RPBE run on Mn3Ir in P6_3/mmc, hexagonal finished: DOS within ~0.2 eV of E_F = 1.129 states/eV per atom
DFT-PBE run on vacancy-ordered double perovskite Rb2TiCl6 in Fm-3m, cubic, substitutional Sb impurity at the Ti site, 1 in every 4 substituted finished: lattice parameter a = 10.30 Å, doped-site bond distance d_avg, averaged over the 6 nearest neighbours = 2.537 Å, relative change in volume per atom = 1.909 %
DFT (r2SCAN) run on In2GaSb3 in P3m1, trigonal, substitutional Cd impurity at the In site (site 2 of 2), 1 in every 8 substituted finished: DOS within ~0.4 eV of E_F = 0.183 states/eV per atom
SevenNet-0 (machine-learned potential) run on GaAl7As8 in C2/m, neutral Al-on-As antisite (site 1 of 3), 32-atom cell, from the pure elements finished: E_form = 1.06 eV